Crystal & Space group & System & Theory & Remark & Net moment [μB per atom] \\
\hline
MnAu2Ag6 & P-1 & +2% uniaxial strain along [100] & DFT-r2SCAN & - & 0.49 \\
Ba$_{2}$CoLiN & P4/mmm, #123 & in the Ba$_{2}$CoAgN lattice & DFT-r2SCAN & doubtful & 0.00 \\
CoPd$_{2}$Zn & P4mm, #99 & +1.5% biaxial strain parallel to (001), zero out-of-plane strain & DFT-PBEsol & - & 0.45 \\
CeBr$_{3}$ & P6$_{3}$/m, #176 & - & DFT-PBEsol & - & 0.25 \\
RaSrCaFeO$_{6}$ & F$\bar{4}$3m, #216 & - & DFT-HSE06 & - & 0.40 \\
PtCo$_{2}$PdNi$_{4}$ & P$\bar{4}$m2, #115 & - & DFT-PBEsol & - & 0.86 \\
BaVNiAs$_{2}$ & I$\bar{4}$m2, #119 & magnetic configuration: parallel & DFT (LDA) & - & 0.19 \\
CrFCl2 & Immm & +1% biaxial strain in the (001) plane & TASK & - & 0.75 \\
FeIr$_{3}$ & P6$_{3}$/mmc, #194 & - & DFT-HSE06 & not the ground state & 0.95 \\
SrCoCuZn & R3m, #160 & in the SrPdCuZn lattice & DFT-HSE06 & - & 0.48 \\
Mn$_{6}$SiGeC$_{2}$ & I$\bar{4}$2m, #121 & +3% biaxial strain parallel to (001), zero out-of-plane strain & DFT-HSE06 & doubtful: it relaxed to a cell whose proportions differ from the given one's by over 8% & 2.43 \\
Cu$_{2}$MnGaSe$_{4}$ & I$\bar{4}$2m, #121 & - & DFT-HSE06 & - & 0.50 \\
NbFeBC & P4/nmm, #129 & in the HfFeBC lattice & MS2 & - & 0.46 \\
Mn$_{8}$V$_{3}$CrIr$_{4}$ & Pm$\bar{3}$m, #221 & - & DFT-PBEsol & doubtful & 1.06 \\
IrMn$_{7}$ & Fm$\bar{3}$m, #225 & - & BLYP & - & 0.21 \\
Mg$_{4}$VO$_{5}$ & I4/m, #87 & UUD spin structure & PBE0-1/3 & - & 0.10 \\